Calculated properties

## triclinic BaV<sub>2</sub>P<sub>4</sub>O<sub>14</sub> (P-1, #2), substitutional Cd on the vanadium site, 1 out of 4
DFT-PBEsol results
total spin magnetic moment of the cell: 5 μB
max. atomic spin moment m<sub>s</sub>: 1.433 μB

## monoclinic Y<sub>4</sub>AlSiNO<sub>8</sub> (P2<sub>1</sub>/c, #14), substitutional S on the N site, 1 out of 4
WC results
total spin magnetic moment of the cell: 1 μB
max. atomic spin moment m<sub>s</sub>: 0.068 μB

## monoclinic titanium tin oxide Ti<sub>3</sub>SnO<sub>8</sub> (P2, #3), substitutional Cl on the O site (site 2 of 4), 1 out of 32
DFT-PBEsol results
ΔE<sub>sub</sub>: 3.27 eV

## rhombohedral Ba<sub>2</sub>NH (R3m, #160), substitutional P on the N site, 1 out of 7
BLYP results
remark: doubtful: it includes the strain energy of another functional's geometry
ΔE<sub>sub</sub>: -0.28 eV

## rhombohedral cadmium bismuth oxide CdBiO<sub>3</sub> (R3, #146)
DFT-PBEsol results
modulus of rigidity (Hill average): 35.29 GPa
Young's modulus (Voigt–Reuss–Hill average): 95.80 GPa
stiffness matrix element C11: 199.7 GPa
stiffness matrix element C12: 121.5 GPa
stiffness matrix element C13: 76.02 GPa
stiffness matrix element C33: 120.3 GPa

## VCl3 (C2/m), sheet, 1 layer
r²SCAN+D3(BJ) results
remark: doubtful
max. atomic spin moment m<sub>s</sub>: 1.815 μB

## Rb2Sb2SSe3 (P1), Cs substituting for Rb (next to 1 S and 5 Se), 1 in 8
hybrid DFT (HSE06) results
unit cell dimension a: 6.916 Å
cell parameter along the b axis: 7.046 Å
unit-cell edge length c: 7.153 Å
average bond length at the dopant site (6 nearest neighbors): 3.621 Å
volume change per atom: 1.613 %

## tetragonal cesium lithium bromide CsLi<sub>2</sub>Br<sub>3</sub> (P-4m2, #115), substitutional Se on the Br site (4-fold site), 1 out of 24
PET-OMat-S (machine-learned potential) results
ΔE<sub>sub</sub>: 2.57 eV